Computed values

Task: estimate the PBEsol on r²SCAN geometries result for an extra K atom in phosphosilicate glass with one P to eight Si (charge +1, mean over cells) (remark: not checked against measurements; the glass is a bond-switching model).
Answer: migration barrier over 10 Å from the lowest-energy site 0.95 eV

Q: What does DFT (r2SCAN) give for an extra Ca atom in amorphous SiBCN with 8% H (charge 0, mean over cells) (remark: not checked against measurements; the glass is a bond-switching model; the guest binds to a flaw of the glass in some cells; a lower path may be missing)?
A: The migration barrier over 10 Å from the lowest-energy site is 2.61 eV.

Q: What does PBEsol on r²SCAN geometries give for borosilicate glass with 4 B per 15 Si and one extra Na atom (in charge state +1, mean value across supercells) (remark: not checked against measurements; the glass is a bond-switching model)?
A: The migration barrier over 10 Å from the lowest-energy site is 0.47 eV.

Q: What does DD-PBE0 on r²SCAN geometries give for an extra gallium atom in CH<sub>2</sub>-bridged organosilicate glass (SiCOH) with a CH<sub>2</sub> bridge fraction of 0.25 (in charge state +1, mean value across supercells) (remark: not checked against measurements; the glass is a bond-switching model)?
A: The migration barrier over 10 Å from the lowest-energy site is 0.75 eV.

Task: estimate the r²SCAN+rVV10 on r²SCAN geometries result for an extra Li atom in amorphous ZrSiO4 (charge +1, mean over cells) (remark: not checked against measurements; a learned potential made the glass).
Answer: migration barrier over 10 Å from the lowest-energy site 1.05 eV

Task: estimate the PBEsol on r²SCAN geometries result for an extra In atom in hydrogenated amorphous carbon (a-C:H) with 36% H (charge +1, mean over cells) (remark: not checked against measurements; the glass is a bond-switching model).
Answer: migration barrier over 10 Å from the lowest-energy site 1.48 eV

Task: estimate the DFT (r2SCAN) result for Ru interstitial in a-ZrO<sub>2</sub> (in charge state +2, mean value across supercells) (remark: not checked against measurements; a learned potential made the glass; an electronic state is unsure; a lower path may be missing).
Answer: migration barrier over 10 Å from the lowest-energy site 3.75 eV

Task: estimate the r²SCAN+rVV10 on r²SCAN geometries result for Na interstitial in a-ZnSnO<sub>3</sub> (in charge state +1, mean value across supercells) (remark: not checked against measurements; a learned potential made the glass).
Answer: migration barrier over 10 Å from the lowest-energy site 1.95 eV

Task: estimate the PBEsol on r²SCAN geometries result for an excess Ca atom dissolved in fluorosilicate glass (SiOF) at 7% F (in charge state +2, mean value across supercells) (remark: not checked against measurements; the glass is a bond-switching model).
Answer: migration barrier over 10 Å from the lowest-energy site 0.89 eV

Task: estimate the r²SCAN+rVV10 on r²SCAN geometries result for Al interstitial in a-Ta<sub>3</sub>N<sub>5</sub> (in charge state +3, mean value across supercells) (remark: not checked against measurements; a learned potential made the glass; a lower path may be missing).
Answer: migration barrier over 10 Å from the lowest-energy site 3.34 eV

Q: What does r²SCAN+rVV10 on r²SCAN geometries give for an interstitial Tl atom in OSG (SiCOH) with two methyl groups per three Si atoms (in charge state +1, mean value across supercells) (remark: not checked against measurements; the glass is a bond-switching model)?
A: The migration barrier over 10 Å from the lowest-energy site is 0.86 eV.

Q: What does HSE06 on r²SCAN geometries give for an interstitial La impurity in hydrogenated silicon nitride dielectric (amorphous SiN:H, [H] = 20 at.%) (in charge state +1, mean value across supercells) (remark: not checked against measurements; the glass is a bond-switching model; a lower path may be missing; the guest binds to a flaw of the glass in some cells)?
A: The migration barrier over 10 Å from the lowest-energy site is 5.34 eV.

Task: estimate the DD-PBE0 on r²SCAN geometries result for an extra zinc atom in CH<sub>2</sub>-bridged organosilicate glass (SiCOH) with a CH<sub>2</sub> bridge fraction of 0.25 (in charge state 0, mean value across supercells) (remark: not checked against measurements; the glass is a bond-switching model).
Answer: migration barrier over 10 Å from the lowest-energy site 3.14 eV

Task: estimate the DFT (r2SCAN) result for an extra copper atom in CH<sub>2</sub>-bridged organosilicate glass (SiCOH) with a CH<sub>2</sub> bridge fraction of 0.25 (in charge state +1, mean value across supercells) (remark: not checked against measurements; the glass is a bond-switching model).
Answer: migration barrier over 10 Å from the lowest-energy site 0.77 eV

Task: estimate the DD-PBE0 on r²SCAN geometries result for a-SiOₓ with x = 1.5 and one extra Zn atom (in charge state 0, mean value across supercells) (remark: not checked against measurements; the glass is a bond-switching model).
Answer: migration barrier over 10 Å from the lowest-energy site 1.42 eV

Task: estimate the DFT (r2SCAN) result for an interstitial La in phosphosilicate glass, one P to every eight Si (in charge state +1, mean value across supercells) (remark: not checked against measurements; the glass is a bond-switching model; a lower path may be missing; a saddle is unconfirmed).
Answer: migration barrier over 10 Å from the lowest-energy site 2.83 eV

Q: What does DFT (r2SCAN) give for Mo interstitial in a-Ta<sub>2</sub>O<sub>5</sub> (in charge state +5, mean value across supercells) (remark: not checked against measurements; a learned potential made the glass; a saddle is unconfirmed; a lower path may be missing)?
A: The migration barrier over 10 Å from the lowest-energy site is 3.89 eV.

Task: estimate the DFT (r2SCAN) result for Ag interstitial in a-SiO<sub>2</sub> (in charge state +1, mean value across supercells) (remark: this method missed its lab check; a learned potential made the glass).
Answer: migration barrier over 10 Å from the lowest-energy site 0.55 eV

Q: What does DFT (r2SCAN) give for H-free amorphous silicon oxycarbide (9% C) with one extra Mo atom (in charge state +1, mean value across supercells) (remark: not checked against measurements; the glass is a bond-switching model; a lower path may be missing)?
A: The migration barrier over 10 Å from the lowest-energy site is 2.24 eV.

Q: What does DFT (r2SCAN) give for an interstitial Mg atom in a-SiC:H with 42% H (in charge state 0, mean value across supercells) (remark: not checked against measurements; the glass is a bond-switching model)?
A: The migration barrier over 10 Å from the lowest-energy site is 2.45 eV.

Task: estimate the DD-PBE0 on r²SCAN geometries result for an interstitial Mo atom in organosilicate glass (SiCOH) with CH3:Si = 1:1 (in charge state +1, mean value across supercells) (remark: not checked against measurements; the glass is a bond-switching model; a saddle is unconfirmed).
Answer: migration barrier over 10 Å from the lowest-energy site 1.37 eV

Q: What does r²SCAN+rVV10 on r²SCAN geometries give for Al interstitial in a-GeO<sub>2</sub> (in charge state +1, mean value across supercells) (remark: not checked against measurements; a learned potential made the glass; a lower path may be missing)?
A: The migration barrier over 10 Å from the lowest-energy site is 3.70 eV.

Q: What does PBEsol on r²SCAN geometries give for an extra Na atom in fluorosilicate glass (SiOF) with 7% F (charge +1, mean over cells) (remark: not checked against measurements; the glass is a bond-switching model)?
A: The migration barrier over 10 Å from the lowest-energy site is 0.43 eV.

Task: estimate the r²SCAN+rVV10 on r²SCAN geometries result for Ru interstitial in a-Si<sub>3</sub>N<sub>4</sub> (in charge state 0, mean value across supercells) (remark: not checked against measurements; a learned potential made the glass; the guest binds to a flaw of the glass in some cells).
Answer: migration barrier over 10 Å from the lowest-energy site 3.92 eV